DFT results

TaRu2In (P4/mmm), Tl substituting for In, 1 in 8 / HSE06 / calculated E<sub>LUMO</sub> − E<sub>HOMO</sub>: 0.000 eV
tetragonal In<sub>3</sub>GaN<sub>4</sub> (P-4m2, tetragonal), B substitutional on Ga (B<sub>Ga</sub>), site fraction 1/8 / PBEsol / calculated E<sub>LUMO</sub> − E<sub>HOMO</sub>: 0.000 eV
beta-HgS (F-43m), Cl substituting for S, 6.25% Cl / PBEsol / calculated E<sub>LUMO</sub> − E<sub>HOMO</sub>: 0.000 eV
triclinic Sn<sub>5</sub>Ge<sub>6</sub>Si<sub>5</sub> (P1, triclinic) / LDA / calculated E<sub>LUMO</sub> − E<sub>HOMO</sub>: 0.000 eV
2H-tungsten disulphide, Ba substitutional on W (Ba<sub>W</sub>), site fraction 1/8 / r2SCAN+D3(BJ) (remark: doubtful: the moment doesn't fit the electron count, so bands are partly filled on this k-mesh) / calculated E<sub>LUMO</sub> − E<sub>HOMO</sub>: 0.000 eV
triclinic SrBiAsO<sub>5</sub> (P-1, triclinic), neutral As vacancy (V<sub>As</sub>), 32-atom simulation cell / r2SCAN / calculated E<sub>LUMO</sub> − E<sub>HOMO</sub>: 1.114 eV
orthorhombic Mn<sub>2</sub>SnS<sub>4</sub> (Cmmm, orthorhombic), N substitutional on S (N<sub>S</sub>) (5-fold site), site fraction 1/16 / BLYP / calculated E<sub>LUMO</sub> − E<sub>HOMO</sub>: 0.000 eV
tetragonal Ti<sub>4</sub>PdS<sub>8</sub> (I-4m2, tetragonal) / GFN1-xTB (tight binding) / calculated E<sub>LUMO</sub> − E<sub>HOMO</sub>: 0.000 eV
monoclinic Cu<sub>2</sub>ZnSiSe<sub>3</sub>Te (Cm, monoclinic), neutral Cu on the Te site (Cu<sub>Te</sub>), 32-atom simulation cell / PBEsol+D3(BJ) / calculated E<sub>LUMO</sub> − E<sub>HOMO</sub>: 0.000 eV
trigonal GaB<sub>2</sub>NAs<sub>2</sub> (P3m1, trigonal), neutral B vacancy (V<sub>B</sub>) (next to 1 N), 54-atom simulation cell / SCAN+rVV10 / calculated E<sub>LUMO</sub> − E<sub>HOMO</sub>: 0.000 eV
stannite-type Cu<sub>2</sub>HgSnSe<sub>4</sub>, Ru substitutional on Sn (Ru<sub>Sn</sub>), site fraction 1/5 / r2SCAN / calculated E<sub>LUMO</sub> − E<sub>HOMO</sub>: 0.064 eV
tetragonal CaMgSn (P4/nmm, tetragonal) / vdW-DF2 / calculated E<sub>LUMO</sub> − E<sub>HOMO</sub>: 0.000 eV
orthorhombic B<sub>3</sub>N<sub>2</sub>P (C222, orthorhombic), neutral N vacancy (V<sub>N</sub>) (site 3 of 3), 24-atom simulation cell / HSE06 / calculated E<sub>LUMO</sub> − E<sub>HOMO</sub>: 0.000 eV
BiTeO4 (C2), Sn substituting for Bi (site 3 of 3), 1 in 4 / HSE06 / calculated E<sub>LUMO</sub> − E<sub>HOMO</sub>: 1.392 eV / net magnetic moment of the simulation cell (spin only): 1 μB / maximum local spin moment: 0.177 μB
triclinic Sn<sub>3</sub>Ge<sub>3</sub>Se<sub>5</sub>Te (P1, triclinic), neutral Te on the Sn site (Te<sub>Sn</sub>) (next to 5 Se and 1 Te), 36-atom simulation cell / r2SCAN+rVV10 / calculated E<sub>LUMO</sub> − E<sub>HOMO</sub>: 0.000 eV
cubic thorium(IV) phosphide (I-43d, cubic) / LDA / calculated E<sub>LUMO</sub> − E<sub>HOMO</sub>: 0.087 eV
Ga5AlP2Sb4 (P3m1), In substituting for Al, 1 in 4 / PBEsol / calculated E<sub>LUMO</sub> − E<sub>HOMO</sub>: 0.000 eV
monoclinic Al<sub>5</sub>As<sub>3</sub>Se<sub>3</sub> (Pm, monoclinic), neutral native As interstitial (As<sub>i</sub>), 33-atom simulation cell / DD-r2SCANH / calculated E<sub>LUMO</sub> − E<sub>HOMO</sub>: 1.033 eV / net magnetic moment of the simulation cell (spin only): 1 μB / maximum local spin moment: 0.301 μB
monoclinic FeNiSb<sub>6</sub> (C2/m, monoclinic), neutral Sb vacancy (V<sub>Sb</sub>) (site 4 of 4), 32-atom simulation cell / HSE06 / calculated E<sub>LUMO</sub> − E<sub>HOMO</sub>: 0.000 eV
orthorhombic Cu<sub>2</sub>CdGeS<sub>2</sub>Te<sub>2</sub> (Fmm2, orthorhombic) / N12 / calculated E<sub>LUMO</sub> − E<sub>HOMO</sub>: 0.036 eV
monoclinic Cd<sub>3</sub>Hg<sub>5</sub>Te<sub>8</sub> (Cm, monoclinic), Bi substitutional on Te (Bi<sub>Te</sub>) (site 6 of 8), site fraction 1/16 / HSE06 / calculated E<sub>LUMO</sub> − E<sub>HOMO</sub>: 0.000 eV
rhombohedral SnGe<sub>3</sub>Te<sub>4</sub> (R3m, rhombohedral), Al substitutional on Ge (Al<sub>Ge</sub>), site fraction 1/12 / HSE06 / calculated E<sub>LUMO</sub> − E<sub>HOMO</sub>: 0.000 eV
KAuSe (Cmcm), Hg substituting for Au, 1 in 8 / evGW@r2SCAN / calculated E<sub>LUMO</sub> − E<sub>HOMO</sub>: 1.583 eV
Na4AgCl5 (C2/m), Se substituting for Cl (site 2 of 3), 1 in 15 / DD-PBE0 / calculated E<sub>LUMO</sub> − E<sub>HOMO</sub>: 3.199 eV / net magnetic moment of the simulation cell (spin only): 1 μB / maximum local spin moment: 0.521 μB
1:2 ordered perovskite barium cobalt tantalate / BEEF-vdW / calculated E<sub>LUMO</sub> − E<sub>HOMO</sub>: 0.000 eV
wurtzite zinc(II) sulfide, C substitutional on Zn (C<sub>Zn</sub>), site fraction 1/24 / revM06 / calculated E<sub>LUMO</sub> − E<sub>HOMO</sub>: 2.888 eV
orthorhombic Sr<sub>4</sub>RuGaO<sub>8</sub> (Cmmm, orthorhombic) / PBEsol (remark: not the ground state) / calculated E<sub>LUMO</sub> − E<sub>HOMO</sub>: 0.216 eV
TiTe (I41md), neutral Te interstitial, 36-atom cell / HSE06 / calculated E<sub>LUMO</sub> − E<sub>HOMO</sub>: 0.077 eV
trigonal Pd<sub>2</sub>TlSe<sub>3</sub> (P-3m1, trigonal), Ge substitutional on Tl (Ge<sub>Tl</sub>), site fraction 1/6 / HSE06 / calculated E<sub>LUMO</sub> − E<sub>HOMO</sub>: 0.000 eV
tetragonal AgCuHgSnS<sub>4</sub> (I-4, tetragonal) / PBEsol+D3(BJ) / calculated E<sub>LUMO</sub> − E<sub>HOMO</sub>: 0.000 eV
monoclinic Ga<sub>3</sub>B<sub>3</sub>NAs<sub>5</sub> (P2, monoclinic), Se substitutional on As (Se<sub>As</sub>) (site 1 of 3), site fraction 1/10 / r2SCAN+D3(BJ)-ATM / calculated E<sub>LUMO</sub> − E<sub>HOMO</sub>: 0.000 eV
Hg5SeTe4 (I-4), Ga substituting for Hg (next to 4 Te), 1 in 15 / r2SCAN / calculated E<sub>LUMO</sub> − E<sub>HOMO</sub>: 0.000 eV